| compound | symmetry | functional | result |
|---|---|---|---|
| Pt<sub>5</sub>RhMn<sub>2</sub> | Pbam, #55 | r²SCAN | Mn local moment 4.02 μB; Rh local moment 0.13 μB |
| AlCo<sub>2</sub>Sc<sub>2</sub> | Immm, #71 | r²SCAN | modulus of rigidity (G) 47.1 GPa; elastic modulus 124 GPa; Poisson coefficient 0.32; volumetric mass density 4.91 g/cm³; bulk modulus of elasticity 112 GPa; universal anisotropy index A^U 0.57 |
| GeSi<sub>2</sub>P<sub>4</sub> | P-42m, #111 | HSE06 | computed energy band gap 0.40 eV |
| silver bismuth sulphide | C2/c, #15 | r²SCAN | electron mass parallel to the b-axis 0.31 m_0; electron effective mass along c 0.45 m_0; effective mass of electrons normal to the (100) plane 2.6 m_0 |
| Hf2Si | Pnma | r²SCAN | density of states at the Fermi energy 0.76 per eV per atom |
| ferrous sulphite | R-3, #148 | r2SCAN+U | mean Bader charge on iron atoms 1.54 e; mean Bader charge on sulfur atoms 2.61 e; mean Bader charge on oxygen atoms -1.39 e |
| Na<sub>2</sub>Cd(SeO<sub>4</sub>)<sub>2</sub>·2H<sub>2</sub>O | P2<sub>1</sub>/c, #14 | r2SCAN shifted to the HSE06 gap | refractive index in the long-wavelength limit 1.65; ion-clamped dielectric constant 2.72; n(589 nm) 1.67; Δn(λ → ∞) 0.027; optical anisotropy Δn (589 nm) 0.027; ν<sub>d</sub> 52 |
| Ga<sub>3</sub>PtTa<sub>2</sub> | P6<sub>3</sub>/mmc, #194 | r²SCAN | Re ε<sub>r</sub> at 633 nm wavelength 6.9; optical dielectric constant (imaginary part, 633 nm) 17 |
| AlAgMg<sub>6</sub>Ba<sub>2</sub> | R-3m, #166 | r²SCAN | 5d-projected local density of states at the Fermi level per eV per barium atom 0.86; 4d-projected local density of states at the Fermi level per eV per silver atom 0.025; 3p-projected local density of states at the Fermi level per eV per aluminum atom 0.38 |
| In<sub>2</sub>Ag<sub>10</sub>Sr | Fmmm, #69 | r²SCAN | Re ε<sub>r</sub> at 633 nm wavelength -19; optical dielectric constant (imaginary part, 633 nm) 10 |
| orthorhombic CaYNi2Ge4 | Amm2, no. 38 | r²SCAN | modulus of rigidity (G) 47.6 GPa; elastic modulus 123 GPa; Poisson coefficient 0.29; volumetric mass density 6.23 g/cm³; bulk modulus of elasticity 95.0 GPa; universal anisotropy index A^U 0.27 |
| ordered Ba<sub>0.5</sub>Ca<sub>0.5</sub>RuO<sub>4</sub> | R-3, #148 | r²SCAN | second-order elastic constant C<sub>11</sub> 78.4 GPa; second-order elastic constant C<sub>12</sub> 40.0 GPa; second-order elastic constant C<sub>13</sub> 36.9 GPa; second-order elastic constant C<sub>33</sub> 54.8 GPa; second-order elastic constant C<sub>44</sub> 30.8 GPa; second-order elastic constant C<sub>14</sub> 11.6 GPa |
| RhCuSe<sub>4</sub> | P2/m, #10 | r²SCAN | second-order elastic constant C<sub>46</sub> -5.4 GPa |
| C11H13CuNO6 | P21 | r2SCAN+rVV10 | closest H–O contact distance 0.97 Å; closest N–H contact distance 1.03 Å; closest H–C contact distance 1.08 Å; closest C–O contact distance 1.23 Å; smallest carbon–carbon separation d<sub>min</sub> 1.39 Å; closest Cu–O contact distance 1.93 Å |
| K4ICl3 | Cmmm | r2SCAN+rVV10 | cell volume per atom 33.5 Å³/atom |
| ScCo3Si7 | R-3c | r²SCAN | free-carrier plasma energy without interband screening 1.94 eV; minimum unscreened plasma energy over polarizations 1.45 eV; lowest-energy plasmon 20.13 eV; solar energy absorption of an opaque layer 48 %; visible light transmittance of a 10 nm film 16 %; bandwidth of hyperbolic dispersion 0.00 eV |
| AlCoZr<sub>4</sub> | I422, #97 | r²SCAN | Zr local moment -0.09 μB; Co local moment 1.15 μB |
| AlCuLaCa | F-43m, #216 | r²SCAN | average QTAIM atomic volume of Ca 14.8 Å3; average QTAIM atomic volume of La 25.8 Å3; average QTAIM atomic volume of Cu 27.1 Å3; average QTAIM atomic volume of Al 33.7 Å3 |
| NpTlK<sub>2</sub>O<sub>6</sub> | Fm-3m, #225 | r²SCAN | distance to the convex hull 46 meV/atom; E<sub>coh</sub> 4.58 eV atom⁻¹; volumetric mass density 6.66 g/cm³; formation energy with SOC -2.085 eV atom⁻¹ |
| La2PdSi3 | Imm2 | r²SCAN | number of electrons in occupied 5d states per La atom 2.2; La 5d-band center vs. E<sub>F</sub> (occupied states) -2.44 eV; number of electrons in occupied 4f states per La atom 0.2; La 4f-band center vs. E<sub>F</sub> (occupied states) -1.79 eV; number of electrons in occupied 4d states per Pd atom 9.2; Pd 4d-band center vs. E<sub>F</sub> (occupied states) -3.59 eV |
| ZnPt<sub>3</sub>Y<sub>4</sub> | Imm2, #44 | r²SCAN | imaginary dielectric function ε<sub>2</sub> (interband only) at 0.5 eV 95; imaginary dielectric function ε<sub>2</sub> (interband only) at 0.75 eV 73; imaginary dielectric function ε<sub>2</sub> (interband only) at 1 eV 46; imaginary dielectric function ε<sub>2</sub> (interband only) at 1.25 eV 34; imaginary dielectric function ε<sub>2</sub> (interband only) at 1.5 eV 21; imaginary dielectric function ε<sub>2</sub> (interband only) at 2 eV 9.8 |
| Ir<sub>2</sub>RhSc<sub>4</sub> | R-3m, #166 | r²SCAN | 3d-projected local density of states at the Fermi level per eV per scandium atom 0.64; 4d-projected local density of states at the Fermi level per eV per rhodium atom 0.10; 5d-projected local density of states at the Fermi level per eV per iridium atom 0.12 |
| Ba<sub>7</sub>BrClF<sub>12</sub> | P-6, #174 | r2SCAN shifted to the HSE06 gap | refractive index in the long-wavelength limit 1.62; ion-clamped dielectric constant 2.64; n(589 nm) 1.64; Δn(λ → ∞) 0.004; optical anisotropy Δn (589 nm) 0.004; ν<sub>d</sub> 66 |
| Ba<sub>6</sub>N<sub>2</sub>Te<sub>3</sub> | R-3c, #167 | r2SCAN+rVV10 shifted to the HSE06 gap | refractive index in the long-wavelength limit 2.45; ion-clamped dielectric constant 6.00; n(589 nm) 2.70; Δn(λ → ∞) 0.003; optical anisotropy Δn (589 nm) 0.001; absorption threshold for vertical transitions at α = 1 μm⁻¹ 2.59 eV |